(O2)PdF5 (space group P1) | r²SCAN+rVV10 | computed band gap: 0.0 eV
NbVO4 (space group C2/m), at 300 K | r²SCAN+U | median free path (heat carriers): 50 nm | median speed (heat carriers): 3.5 km/s | median lifetime (heat carriers): 12 ps
MgCrPd6 (space group P4/mmm) | DFT (PBEsol) | current weighted mean free path at 300 K: 5.8 nm | size of the currents spin polarisation: 0.0 %
TlSe-type InGaSe2 (space group I4/mcm) | r²SCAN+SOC (remark: The undoped crystal's own electrons and holes change the coefficient by 10 μV/K or more up to 10²⁰ per cm³ at 300 K, up to 10²⁰ at 600 K and up to 10²⁰ at 900 K, and the second set's often at heavier doping and lower temperature too. Those values hang on the overlap, and on giving electrons and holes the same relaxation time. r2SCAN can close a real gap. HSE06 gives these bands a gap of 0.10 eV) | undoped Seebeck coefficient (a, 300 K): 87 μV/K | undoped Seebeck coefficient (a, 600 K): 91 μV/K | undoped Seebeck coefficient (a, 900 K): 85 μV/K | undoped Seebeck coefficient (c, 300 K): -106 μV/K | undoped Seebeck coefficient (c, 600 K): -138 μV/K | undoped Seebeck coefficient (c, 900 K): -152 μV/K
Ca2Bi2Se5 (space group P-3m1), electrons | HSE06+SOC | Seebeck coefficient at 600 K (doping 1e+18 per cm³): -445 μV/K | Seebeck coefficient at 600 K (doping 1e+19 per cm³): -256 μV/K | Seebeck coefficient at 600 K (doping 1e+20 per cm³): -114 μV/K
gadolinium disulfide (GdS<sub>2</sub>) (space group P2<sub>1</sub>/c) | DFT (r2SCAN) | rms displacement along one axis at 298 K (Gd): 0.083 Å | rms displacement along one axis at 298 K (S): 0.087 Å
tetragonal CsAgCl<sub>2</sub>, conduction-band electrons | r²SCAN+SOC | highest power factor over relaxation time (300 K): 2.5 ×10¹⁰ W/(m K² s) | highest power factor over relaxation time (600 K): 6.8 ×10¹⁰ W/(m K² s) | highest power factor over relaxation time (900 K): 12 ×10¹⁰ W/(m K² s)
intermetallic Sr<sub>3</sub>In<sub>4</sub>Pb (space group Cmcm), holes | r²SCAN+SOC (remark: The undoped crystal's own electrons and holes change the coefficient by 10 μV/K or more up to 10²⁰ per cm³ at 300 K, up to 10²¹ at 600 K and up to 10²¹ at 900 K, and the second set's often at heavier doping and lower temperature too. Those values hang on the overlap, and on giving electrons and holes the same relaxation time. r2SCAN can close a real gap. HSE06 gives these bands no gap) | Seebeck coefficient at 900 K (doping 1e+18 per cm³): 5 μV/K | Seebeck coefficient at 900 K (doping 1e+19 per cm³): 5 μV/K | Seebeck coefficient at 900 K (doping 1e+20 per cm³): 8 μV/K | Seebeck coefficient at 900 K (doping 1e+21 per cm³): 23 μV/K
Co<sub>2</sub>O(PO<sub>4</sub>) (space group C2/c), T/K = 300 | r²SCAN+U | cubic forces at classical thermal displacements percent of harmonic: 14 | four phonon percent of heat carrying phonons scattering: 11 | tunnelling percent of conductivity: 8
silver zinc rhodium fluoride AgZnRhF<sub>6</sub> (space group P-31c), conduction-band electrons | r²SCAN+SOC (remark: The electrons are so heavy that they may hop rather than move in bands, which the calculation assumes) | Seebeck coefficient at 300 K (doping 1e+18 per cm³): -781 μV/K | Seebeck coefficient at 300 K (doping 1e+19 per cm³): -582 μV/K | Seebeck coefficient at 300 K (doping 1e+20 per cm³): -384 μV/K | Seebeck coefficient at 300 K (doping 1e+21 per cm³): -189 μV/K
TlIO4 (space group I41/a), at 300 K | DFT (r2SCAN) | cubic forces at classical thermal displacements percent of harmonic: 17 | four phonon percent of heat carrying phonons scattering: 21 | tunnelling percent of conductivity: 28
strontium silver sulfide SrAg<sub>2</sub>S<sub>2</sub> (space group I4<sub>1</sub>/amd) | DFT (r2SCAN) | highest polar longitudinal frequency: 362 cm-1